Simulation summary

With r2SCAN+rVV10, we obtain for Cl adsorbed on clean Ru(0001), coverage 7.9 nm⁻² (lateral cell area of 0.76 nm²) (remark: from a provisional projection) an average Cl–Ru ICOHP of added Cl bonded to 2 Ru of -2.14 eV and a mean Cl-Ru bond order (ICOBI) for added Cl bonded to 2 Ru of 0.32. Calculations on the reaction H* + H* → H2(g) (recombinative desorption) at two neighbouring top atoms (Sc-H and Ga-H) on GaN(0001):H (H coverage of 3/4 monolayer, surface supercell of 1.05 nm²) with r2SCAN+rVV10 (remark: not checked against measurements) yield a reaction energy ΔE$_{r}$ to the isolated products of 1.07 eV, an energy change of reaction up to the adsorbed products of 0.79 eV and a desorption energy E$_{des}$ (gaseous product) of 0.28 eV. Calculations on an In atom (bonded to 6 O at 2.11 to 2.36 Å) in amorphous InGaZnO4 (cooled at 270 K/ps) (defect-free, quenched sample 7) with r2SCAN (remark: such values missed their lab check, which had only other elements; a learned potential made the glass; the sign means little, as η is near 1) yield an indium-115 quadrupolar coupling C_Q of 143 MHz and a quadrupolar asymmetry of 0.93. With scalar-relativistic r2SCAN, we obtain for a neutral Al atom interacting with a neutral V atom in vacuum (spin-polarized (unrestricted), lowest state found) (remark: spin-contaminated, so the true ground state's may differ) a N$_{α}$ − N$_{β}$ at R = 1 Å of 2, a N$_{α}$ − N$_{β}$ at R = 1.1 Å of 2 and a N$_{α}$ − N$_{β}$ at R = 1.6 Å of 2. Calculations on a C atom (bonded to 2 C and N) of intact adsorbed aniline on dried amorphous SiO2, with strained, exposed Si and 1.4 free OH per nm² (coverage 0.69 per nm²) with r2SCAN ΔSCF on r2SCAN+rVV10 geometries (remark: not checked against measurements; one small patch, and a learned potential made the glass; the surface is metastable, as it has a lower form) yield a C 1s core-level shift relative to C bonded to N and 2 C in gas-phase aniline of 0.79 eV, an initial-state part of the C 1s shift (relative to C bonded to N and 2 C in gaseous aniline) of 1.62 eV and a final-state (screening) part of the C 1s shift (relative to C bonded to N and 2 C in gaseous aniline) of -0.83 eV. Calculations on the asymmetric 40.5° grain boundary (5 -14 3)/(-5 -13 6) (Σ23) in CsCl-type OsAl with LAK + Landauer transport (remark: the same calculation in r2SCAN missed its lab check on pure metals' clean boundaries; a lower structure may exist; a form of nearly equal energy has another resistance) yield a Sharvin-corrected specific resistance of 1.51 fΩ m², a mean electron reflection probability for incidence from the (5 $\bar{1}$4 3) grain of 66.2 %, a mean electron reflection probability for incidence from the ($\bar{5}$ $\bar{1}$3 6) grain of 66.8 % and a Landauer–Büttiker conductance per unit area of 0.4418 ×10¹⁵ S/m². Calculations on a Zn atom (bonded to 4 O; 3.94 Å from the defect) at an O vacancy holding one H (charge -1; as H on metal; the missing O was bonded to 3 Ga; nearest metals In at 1.6 Å, Zn at 1.7 Å, In at 2.6 Å, Ga at 2.7 Å and Zn at 3.9 Å) in amorphous 1:2:1 indium-gallium-zinc oxide with r2SCAN (remark: not checked against measurements; a learned potential made the glass; metals trap two of the electrons, and in HSE06 such forms are almost never as stable as charge +1; without the cell's charged background, about 0.2 eV higher per unit of positive charge; with the core hole its sign may differ) yield a Zn 1s binding energy shift in the initial-state approximation, relative to the Zn mean in the pristine film of 0.24 eV and a Zn 1s binding energy shift in the initial-state approximation, relative to the same atom without the defect of -0.17 eV. With B2GP-PLYP-D3(BJ)//ωB97X-D3(BJ), we obtain for the gas-phase dissociative electron attachment e⁻ + GaMe2(OSiMe3) → GaMe2 + OSiMe3⁻ (remark: not checked against measurements) a reaction threshold energy from thermochemistry at 0 K of 2.02 eV. With HSE06 ΔSCF on r2SCAN+rVV10 geometries, we obtain for hydroxyl-terminated monoclinic HfO$_{2}$ ($\bar{1}$11) (terminal OH: 2.3 nm⁻², bridging OH: 2.3 nm⁻², H$_{2}$O: 2.3 nm⁻²) (remark: its lab check passed, but had no case like this; its calibration, in a metal, may not carry over) a hafnium 4f7/2 ionisation energy (interior line, approx. 5 Å below the surface, relative to vacuum, calibrated against a single measured line) of 20.83 eV. With LC-ωPBE-D3(BJ)/SMD//B3LYP-D4, we obtain for the aqueous cleavage of the Ge-Ge bond of Ge(GeH3)F2-GeH3 (a cluster model of germanium) by HF2⁻ (3 further explicit waters, etchant at 1 mol/L, associative path) (remark: this method missed its lab check; the vibrations don't confirm a saddle) a Gibbs energy of the second transition state relative to the separated reactants (Ge-F forms, Ge-Ge breaks and H transfer, 25 °C) of 151.6 kJ/mol. Calculations on bis(ethylcyclopentadienyl)ruthenium adsorbed on a full inhibitor layer of bis(dimethylamino)dimethylsilane (bound by SiMe2(NMe2)2 + H* → SiC4H12N* + C2H7N; 1.8 per nm²) on OH-terminated amorphous Al$_{2}$O$_{3}$ (7.2 OH nm⁻²) (A = 1.11 nm², P = 10 Pa) with transition-state theory on optB88-vdW//r2SCAN+rVV10 (remark: not checked against measurements; one patch of a glass that a learned potential made; the slab has a lower form; with estimated vibrations) yield a log10 of the equilibrium fractional coverage by the intact molecule at 250 °C, ignoring reactions of -6.0. Calculations on acidic Si–N hydrolysis (cluster: Si(OH)$_{3}$-NHBH$_{2}$, model for: SiBN, etchant: aq. H$_{3}$O⁺) (3 extra explicit H2O, [etchant] = 1 M, associative pathway) with DLPNO-CCSD(T)/CBS//B3LYP-D4 plus ωB97M-V/SMD solvation (remark: this method missed its lab check; the change with temperature is unreliable; probably too high, as the hydronium must stay beside the bond; ωB97M-V's Si-N barriers are far below those from measured etch rates) yield a log10 of the Eyring rate constant per bond (s⁻¹) at 80 °C and 1 M etchant of -1.9 and a log10 of the Eyring rate constant per bond (s⁻¹) at 160 °C and 1 M etchant of -0.7. With r2SCAN+rVV10, we obtain for an unsupported (001) nanosheet comprising 2 cationic layers of orthorhombic Pca21-ZrO$_{2}$ (polar axis along c, 2 H$_{2}$O adsorbed on each surface and 1 H⁺ transferred from the positive to the negative surface per 27 Å² cell) (remark: not checked against measurements; sensitive to the arrangement of H) an E$_{vac}$(P+ face) − E$_{vac}$(P− face) of 0.35 eV. With r2SCAN, we obtain for Sr/Ti co-substituted wurtzite AlN with cation-site fractions of 25% Sr and 25% Ti (relaxed lattice parameters and positions (zero stress), one Al$_{24}$Sr$_{12}$Ti$_{12}$N$_{48}$ SQS, no configurational averaging) (remark: not checked against measurements) an a lattice parameter of 3.380 Å and a c-axis lattice parameter of 5.249 Å. With PBEsol, we obtain for randomly placed Al atoms on Ni sites in trigonal Ni$_{2}$Al$_{3}$ in #164 (Ni-site fraction 8%, overall site fraction 3.0/100) a Fermi-level DOS per atom of 0.25 states/(eV atom). Calculations on gas-phase bond cleavage in IrH(PF$_{3}$)⁻ yielding Ir(PF$_{3}$) + H⁻ with ωB97M-V//ωB97X-D3(BJ) (remark: not checked against measurements; includes a large, rough spin-orbit shift) yield an energy of dissociation at 0 K of 4.21 eV. Calculations on Ta on Ti's site in cubic SrTiO3 in Pm-3m with r2SCAN yield a Bader charge on Ta for defect charge state q = +1 of 2.99 e. Calculations on CH3OH adsorbed on Si-terminated TaSi2(10-12) with detailed balance with unit sticking on optB88-vdW//rev-vdW-DF2 (remark: the same calculation in rev-vdW-DF2 missed its lab check on binding energies) yield a log10 of the thermal desorption rate constant k$_{des}$ in s⁻¹ at 200 °C of 10.5, a log10 of the thermal desorption rate constant k$_{des}$ in s⁻¹ at 300 °C of 11.5 and a log10 of the thermal desorption rate constant k$_{des}$ in s⁻¹ at 400 °C of 12.1. Calculations on MoO$_{2}$Cl$_{2}$* → MoOCl$_{2}$* + O* on Mo(321) precovered with 10.8 O/nm² (simulation cell of 1.11 nm² in the surface plane) with rev-vdW-DF2 (remark: this method missed its lab check on clean surfaces' barriers; the barrier may be far too high, as the path may not begin at the reactant's lowest pose; the saddle has no imaginary mode on a rigid slab; the layer rearranges into a higher form than its reference, and a lower one may exist; an earlier saddle may be higher) yield a transition-state energy referenced to the vapor-phase reactant of -1.87 eV and a difference in gas-referenced transition-state energy between the covered and clean surfaces (covered − clean) of 4.02 eV. With ωB97M-V//ωB97X-D3(BJ), we obtain for the gas-phase protolysis Rh(C2H4)2(acac) + CH3OH → Rh(C2H4)2(CH3O) + Hacac (Hacac: acetylacetone (enol), acac: acetylacetonate) (remark: this method missed its lab check on transition metals' reaction enthalpies) an enthalpy change from reactants to products at 298 K of 134.5 kJ/mol, a Gibbs free energy change for the reaction at 100 °C and 1 bar of 121.0 kJ/mol, a Gibbs free energy change for the reaction at 200 °C and 1 bar of 117.3 kJ/mol, a Gibbs free energy change for the reaction at 300 °C and 1 bar of 113.6 kJ/mol and a Gibbs free energy change for the reaction at 400 °C and 1 bar of 109.9 kJ/mol. With LAK on r2SCAN geometries, we obtain for an O atom (bonded to 2 Ga and 1 Zn; 3.09 Å from the defect) at interstitial H (charge -1; as a hydroxyl; nearest metals In at 2.7 Å, In at 2.8 Å, In at 2.8 Å, Ga at 2.9 Å and Zn at 3.3 Å) in amorphous 3:1:2 indium-gallium-zinc oxide (remark: such values missed their lab check; a learned potential made the glass; it may ionize in a larger cell; metals trap two of the electrons, and in HSE06 such forms are almost never as stable as charge +1) a ¹⁷O quadrupole coupling constant (C_Q) of 4.44 MHz. With r2SCAN, we obtain for C at an interstitial site in monoclinic Ga$_{2}$O$_{3}$ a nearest-neighbour C–O distance, charge state +4 of 1.25 Å, a nearest-neighbour C–O distance, charge state +2 of 1.26 Å and a nearest-neighbour C–O distance, charge state 0 of 1.26 Å. Calculations on gadolinium-doped wurtzite GaN (33.3% of cation sites) ((0001) film, biaxial strain ε = -1%, one Ga$_{32}$Gd$_{16}$N$_{48}$ quasirandom cell, no domain walls) with LDA (remark: the same calculation in r2SCAN+rVV10 missed its lab check) yield an effective d$_{33}$ of a film clamped by its substrate, along the film normal of 5.89 pm/V. Calculations on the oxidation of the Ge–Si bond in the SiGe cluster model GeH$_{2}$(SiH$_{3}$)-SiH$_{3}$ by ClO⁻ in water (etchant conc. 1 M, single-step oxidation, 3 added explicit H₂O) with ωB97M-V/C-PCM//B3LYP-D4 (remark: this method missed its lab check; ωB97M-V's barriers for Ge and SiGe are far above those from measured etch rates) yield a Gibbs free energy barrier at 25 °C (largest rise from the reactants or any preceding minimum) of 55.5 kJ/mol and a log10 of the Eyring rate constant per bond (s⁻¹) at 25 °C and 1 M etchant of 3.1.